Calculated properties

monoclinic hafnium oxide (P21/c, No. 14), Ba-on-Hf substitution paired with a Ta-on-Hf substitution, charge -2, spin 1/2, about C1 symmetry, nucleus: O with 1 Ta at 2.06 Å and 2 Hf at 2.08 to 2.14 Å, 2.06 Å from the atom with the most spin / PBEsol on HSE06 geometries / ¹⁷O isotropic hyperfine coupling constant 3.52 MHz / anisotropic ¹⁷O hyperfine coupling constant b (A∥ = a + 2b) -3.05 MHz / oxygen-17 quadrupole coupling constant (QCC) 1.77 MHz / site spin magnetisation (Voronoi-cell integration) 0.037 electrons
monoclinic zirconia, Rh-on-Zr substitution, charge +1, spin 1, about C1 symmetry, nucleus: O with 1 Rh at 2.14 Å and 3 Zr at 2.17 to 2.45 Å, 2.14 Å from the atom with the most spin / r2SCAN on HSE06 geometries (remark: in a test radical the isotropic part was over 25% off the all-electron value) / ¹⁷O isotropic hyperfine coupling constant -3.21 MHz / anisotropic ¹⁷O hyperfine coupling constant b (A∥ = a + 2b) -3.59 MHz
α-quartz silica, F-on-O substitution paired with a S-on-O substitution, charge 0, spin 1/2, about C1 symmetry, nucleus: O with 2 Si at 1.61 Å, 5.04 Å from the atom with the most spin / DD-PBE0 on HSE06 geometries (remark: this charge is never the stable one) / ¹⁷O isotropic hyperfine coupling constant -3.24 MHz / anisotropic ¹⁷O hyperfine coupling constant b (A∥ = a + 2b) -0.47 MHz / oxygen-17 quadrupole coupling constant (QCC) -5.68 MHz / site spin magnetisation (Voronoi-cell integration) 0.006 electrons
sapphire (alumina), C-on-O substitution paired with a Ca-on-Al substitution, charge 0, spin 1/2, about C1 symmetry, nucleus: O with 3 Al at 1.82 to 2.07 Å, 2.38 Å from the atom with the most spin / DD-PBE0 on HSE06 geometries (remark: this charge is never the stable one) / ¹⁷O isotropic hyperfine coupling constant -79.8 MHz / anisotropic ¹⁷O hyperfine coupling constant b (A∥ = a + 2b) -18.5 MHz / oxygen-17 quadrupole coupling constant (QCC) 2.49 MHz / site spin magnetisation (Voronoi-cell integration) 0.111 electrons